Simulation summary

- tetragonal CdHgS2 (P-4m2): GGA-PBE frequency of the lowest Γ-point optical mode (negative values denote imaginary frequencies) 35.95 1/cm
- trigonal SeTeZn2 (P3m1), (0001) plane strained biaxially by +3%: GGA-PBEsol frequency of the lowest Γ-point optical mode (negative values denote imaginary frequencies) 44.57 1/cm
- trigonal Si5Sn (P3m1), (0001) plane strained biaxially by +1%: GGA-PBE frequency of the lowest Γ-point optical mode (negative values denote imaginary frequencies) 67.47 1/cm
- 2H-zinc(II) sulfide: DFT-LDA frequency of the lowest Γ-point optical mode (negative values denote imaginary frequencies) 70.91 1/cm
- AgGeAs (P42/mmc): GGA-PBEsol frequency of the lowest Γ-point optical mode (negative values denote imaginary frequencies) -67.33 1/cm
- trigonal MgTe2Zn (P3m1): GGA-PBE frequency of the lowest Γ-point optical mode (negative values denote imaginary frequencies) 40.38 1/cm
- WC-type vanadium mononitride, [1-100] axis strained by +3%, remaining dimensions unchanged: SevenNet-l3i5 (machine-learned potential) frequency of the lowest Γ-point optical mode (negative values denote imaginary frequencies) 418.5 1/cm
- ScGaN2 (P3m1): DFT-LDA frequency of the lowest Γ-point optical mode (negative values denote imaginary frequencies) 147.1 1/cm
- LiOH (P4/nmm): PBEsol+D3(BJ)-ATM frequency of the lowest Γ-point optical mode (negative values denote imaginary frequencies) 282.9 1/cm, mean clamped-ion dielectric constant 2.424, mean long-wavelength refractive index 1.557, extraordinary minus ordinary refractive index -0.044 [experiment: refractive index 1.464]
- YLuAl2O6 (I-42m): r2SCAN meta-GGA frequency of the lowest Γ-point optical mode (negative values denote imaginary frequencies) -190.6 1/cm
- B2NP (P3m1), +3% uniaxial strain along [0001], other dimensions held: GGA-PBEsol frequency of the lowest Γ-point optical mode (negative values denote imaginary frequencies) 278.4 1/cm
- rhombohedral Al4As4GaP (R3m), +2% biaxial strain in (0001), no Poisson relaxation: r2SCAN meta-GGA frequency of the lowest Γ-point optical mode (negative values denote imaginary frequencies) 53.78 1/cm, mean clamped-ion dielectric constant 8.791, mean long-wavelength refractive index 2.965